Calculated properties

crystal & symmetry & case & functional & remark & result \\
\hline
Ta$_{4}$N$_{5}$ & I4/m & diffusion of interstitial H, excluding tunneling effects, slowest principal axis of D, little anisotropy & RPBE + harmonic transition-state theory on rescaled r2SCAN geometries and vibrations & not checked against measurements & log10 of the diffusivity in m²/s (100 °C) -30.5; log10 of the diffusivity in m²/s (400 °C) -19.4; log10 of the diffusivity in m²/s (800 °C) -14.3; activation energy of diffusion (Arrhenius slope at 400 °C) 1.84 eV; log10 of the diffusion prefactor D0 in m²/s (400 °C) -5.6 \\
Hf$_{0.5}$Zr$_{0.5}$O$_{2}$ on SiO$_{2}$/Si(001) & - & Si atom (bonded to 4 O at 1.60 to 1.68 Å; 4.1 Å from the defect's centre; 0.9 Å into the amorphous SiO2 from the SiO2/Hf0.5Zr0.5O2 interface nearest the channel's lower face) at interstitial H (charge +1; 1.2 Å into the amorphous SiO2 from the SiO2/Hf0.5Zr0.5O2 interface nearest the channel's lower face) in a stack & HSE06 ΔSCF & atoms' shifts narrowly missed their lab check; one small model of the interface; the frozen core made Si's shifts 12% too large in test molecules & core-level Si 2p binding-energy shift (relative to the same atom without the defect) 0.30 eV \\